Computed values

[DFT (LDA)] ZrPtSe₄ (P2/m, no. 10) (remark: doubtful: it includes the strain energy of another functional's geometry): formation energy from the elements = -0.8 eV/atom
[LDA (VWN)] Ag₃Pd₃Sn₂ (Pmm2, no. 25): density of states N(E) averaged over approximately EF ± 0.2 eV = 0.423 states/eV per atom